Calculated properties

Task: estimate the r2SCAN+rVV10 result for AlMe3 adsorbed on bare α-Al2O3(1-102) (coverage 0.82 per nm², intact).
Answer: net Bader charge on the adsorbate 0.03 e and vacuum level shift on adsorption -0.16 eV

Q: What does rev-vdW-DF2 on r2SCAN+rVV10 geometries give for the reaction Si-F + HCl → Si-Cl + HF of one molecule with one Si-F bond in fluorosilicate glass (SiOF) with 7% F (modelled as Si36F8O68) (at one 1.58 Å bond picked as typical, with the attacked Si bonded to F at 1.58, O at 1.60, O at 1.60 and O at 1.62 Å, and the leaving F to 1 Si) (remark: not checked against measurements; the glass is a bond-switching model)?
A: The energy of the molecule beside the bond before it reacts (relative to the free gas and the empty glass) is -0.41 eV.

Task: estimate the HSE06 hybrid DFT result for Mo on Li's site in ferroelectric LiNbO3 in R3c (remark: an unsure finite-size correction; a charge may not be stable).
Answer: zero phonon line (hole capture at charge +4) 2.70 eV, relaxation energy (hole capture at charge +4) 1.38 eV, mean phonon energy (hole capture at charge +4) 73 meV, lower bound on the Huang Rhys factor (hole capture at charge +4) 19.0, classical barrier to nonradiative capture (hole capture at charge +4) 0.31 eV and emission peak if radiative (hole capture at charge +4) 1.32 eV

Task: estimate the HSE06-D3(BJ)//r2SCAN+rVV10 with a CCSD(T) cluster correction result for the etch step (*O)2SiF2 + HCl(g) → (*O)SiClF2 + *OH (HCl breaking the Si-O back bond; once the site has reacted with 1 HF) on amorphous SiO2 with a surface concentration of 1.4 free –OH sites/nm² (Si site, starting coordination 2 F (1.58, 1.58 Å) + 2 O (1.59, 1.60 Å), rupture of the 1.60 Å bond, lateral cell area 1.45 nm²) (remark: r2SCAN+rVV10 missed its lab check on barriers; one patch of a glass that a learned potential made; one site of one small amorphous model; the surface is metastable, as it has a lower form).
Answer: activation barrier (from the adsorbed state) 1.41 eV, transition-state energy (relative to the separated reactants) 1.08 eV, reverse barrier 0.81 eV and overall barrier (largest rise from any state to a later one) 1.41 eV

Task: estimate the r2SCAN meta-GGA result for an In atom (bonded to 5 O; 3.99 Å from the defect) at interstitial H (charge -1; as a hydroxyl; nearest metals In at 2.6 Å, Ga at 2.6 Å, In at 2.6 Å, Ga at 2.9 Å and Ga at 3.3 Å) in amorphous In-Ga-Zn-O (In:Ga:Zn = 1:2:1) (remark: such values missed their lab check, which had only other elements; a learned potential made the glass; metals trap two of the electrons, and in HSE06 such forms are almost never as stable as charge +1; includes a lasting rearrangement of the glass).
Answer: quadrupole coupling C_Q of ¹¹⁵In -159 MHz and field-gradient asymmetry η 0.65

Task: estimate the DFT (PBEsol) result for a rutile TiO2 supercell (8 formula units) with 1 Zr substituting for Ti ((110) film at -2% biaxial strain, space group Imm2, the ideal rutile cell's axes a ≤ b) (remark: the same calculation in PBEsol on the r2SCAN+rVV10 structure missed its lab check; for one orientation of the dopants).
Answer: optical permittivity along a 6.80, optical permittivity along b 6.80 and optical permittivity along c 8.10

Task: estimate the LDA on r2SCAN geometries result for the (112) antiphase boundary in RuAl in Pm-3m (shift vector 1/2[11-1], laterally offset from the ideal fault structure) (remark: the same calculation in r2SCAN missed its lab check).
Answer: fault energy 970 mJ/m²

Task: estimate the r2SCAN+rVV10 result for the reaction Si-H* + AlMe2(OiPr) → Si-AlMe(OiPr)* + CH4 (ligand exchange on a hydrogen-ended surface) on silicon (100)-(2×1) surface, dimer dangling bonds each saturated by one H (1.18 nm² surface cell) (remark: not checked against measurements).
Answer: adsorption energy before reaction (negative if bound) -0.55 eV, reaction energy (from the separated reactants to the separated products) -0.79 eV, reaction energy (from the separated reactants to the adsorbed products, before desorption) -0.99 eV and desorption energy of the gaseous product 0.20 eV